When a surface Ti atom (bonded to 8 Si, and to Cl of the adsorbate; 0.1 Å above the adsorbate-free surface's top heavy atom; one of 3 alike) beside reacted InCl3 (split into In (on Si) and 3 × Cl (on Ti)) on bare C54-phase TiSi₂(001) (coverage 0.64 per nm²) is calculated with r²SCAN ΔSCF on r²SCAN+rVV10 geometries (remark: its lab check passed, but had no case like this; the thin slab distorts; the surface is metastable, as it has a lower form; its calibration, in a metal, may not carry over; other products may be lower), the Ti 2p3/2 BE (vs. EF, one-point calibration to experiment) is 454.24 eV.
We ran RPBE ΔSCF on r²SCAN+rVV10 geometries on a surface Ti atom (bonded to 5 N, and to Si of the adsorbate; level with the adsorbate-free surface's top heavy atom) beside the adsorbed product of the step SiH2I2 → SiH2I* + I* on clean TiN(100) (coverage 0.86 per nm²) (remark: its lab check passed, but had no case like this; the program warned about the relaxation's electronic state; its calibration, in a metal, may not carry over; the product may have lower forms) and found that its Ti 2p3/2 BE (vs. EF, one-point calibration to experiment) is 454.82 eV.